compound & space group & case & functional & remark & result \\
\hline
Sb2SiO5 & Cmc21 & - & PBEsol & without LO-TO splitting & highest zone-center phonon frequency 1037 cm⁻¹ \\
NbS & Cmcm, no. 63 & - & HSE12 & - & calculated band gap 0.00 eV \\
MgCu2Sn & P4/mmm, no. 123 & - & PBEsol & - & formation energy -0.05 eV per atom \\
ScSbS2F2 & Pmn21, no. 31 & - & SCAN+rVV10 & - & volume 20.0 Å³ per atom \\
TiTaInC & P-6m2, no. 187 & - & PBEsol & - & formation energy -0.65 eV per atom \\
MgAg2SiS4 & I-4, no. 82 & - & r2SCAN & - & elastic constant C13 55.72 GPa; elastic constant C33 77.08 GPa; elastic constant C44 19.52 GPa; Poisson's ratio (Hill average) 0.378; longitudinal speed of sound in a polycrystal 4.750 km/s; transverse speed of sound in a polycrystal 2.103 km/s \\
CdAl4P4Se & R3m, no. 160 & - & PBEsol & - & elastic constant C13 45.96 GPa; elastic constant C33 154.3 GPa; elastic constant C44 31.08 GPa; Poisson's ratio (Hill average) 0.296; longitudinal speed of sound in a polycrystal 6.300 km/s; transverse speed of sound in a polycrystal 3.389 km/s \\
SrPbCl4 & P4/mmm, no. 123 & - & PBEsol & - & volume 27.6 Å³ per atom \\
Pt2Ag & P-3m1, no. 164 & - & WC & - & density of states within about 0.2 eV of the Fermi level 1.046 states/eV per atom; mean Fermi velocity 4.413 10⁵ m/s \\
BaAu4Sb & F-43m, no. 216 & - & HSE06 & - & volume 22.7 Å³ per atom \\
CaYPt2 & P4/mmm, no. 123 & -1.5% strain applied along the [001] axis & r2SCAN & - & calculated band gap 0.00 eV \\
cubic ZrC & - & +3% biaxial (110) strain at constant perpendicular cell length & LDA & - & lowest optical phonon at the zone centre (negative if imaginary) 370.4 cm⁻¹ \\
SrPdSb & P-6m2 & - & PBEsol & - & lowest optical phonon at the zone centre (negative if imaginary) 89.15 cm⁻¹; resistivity from phonons at 300 K (in the basal plane) 16.99 μΩ cm; resistivity from phonons at 300 K (along c) 78.94 μΩ cm; electron-phonon coupling constant λ 0.464; electrons' mean free path at 300 K 7.146 nm \\
AlB2N3 & P63mc, no. 186 & biaxially strained by -1% in the (0001) plane & PBEsol & - & volume 7.3 Å³ per atom \\
Tl2SnZn2Te4 & C2/m & - & PBEsol & - & volume 30.2 Å³ per atom \\
TaFe2Rh & I4/mmm, no. 139 & - & MACE-MPA-0 (machine-learned potential) & - & shear modulus (Hill average) 60.95 GPa; Young's modulus (Hill average) 164.3 GPa; elastic constant C11 238.2 GPa; elastic constant C12 211.1 GPa; elastic constant C13 132.0 GPa; elastic constant C33 221.6 GPa \\